Within HSE06 ΔSCF on r2SCAN+rVV10 geometries, an N atom (bonded to 2 C and Zr; one of 2 alike) of intact adsorbed Zr(NMe2)4 on bare m-HfO₂(1̄11) surface (surface concentration Γ = 0.76 nm⁻²) (remark: not checked against measurements) is found to have a core-level N 1s binding-energy shift (relative to N bonded to 2 C and Zr in gaseous Zr(NMe2)4) of -0.45 eV. Within HSE06 ΔSCF, an N atom (bonded to 1 N at 1.51 Å and 2 Si at 1.80 to 1.90 Å; 3.1 Å from the defect's centre; 2.2 Å into the amorphous Si3N4 from the interface at the N face (000-1) of Al0.25Ga0.75N) at an N dangling bond (backed by two Ga and one Al) (charge +1; 0.6 Å into the Al0.25Ga0.75N from the interface at the N face (000-1) of Al0.25Ga0.75N) in a stack of Si3N4 on the polar faces of Al0.25Ga0.75N (remark: atoms' shifts narrowly missed their lab check; one small model of the interface; the defect has rebonded away from its first site; includes this model's interface dipole) is found to have a core-level N 1s binding-energy shift (relative to the mean line inside the Al0.25Ga0.75N without the defect) of 2.15 eV. An N atom (in C10H31N5Ta; bonded to H, 2 C and Ta) of reacted Ta(NMe2)5 (turned into C10H31N5Ta (with H from the slab, on O)) on α-cristobalite SiO₂(101) with 4.9 Q³ silanols/nm² (surface concentration Γ = 0.61 nm⁻²) was studied in PBEsol ΔSCF on r2SCAN+rVV10 geometries (remark: not checked against measurements; other products may be lower), where its core-level N 1s binding-energy shift (relative to N bonded to 2 C and Ta in gaseous Ta(NMe2)5, a mean over 5 such atoms) equals 2.08 eV.